Calculations on the (10-12) surface plane of BaAg9 in P-31m, no. 162 with DFT (r2SCAN) (remark: perhaps lowered by a distortion) yield an E_surf of 0.72 J/m2.